Computed values

DFT (r2SCAN) predicts that Ho₃Co₂Ge₄ (C2/m) has an elastic modulus c46 of 9.1 GPa.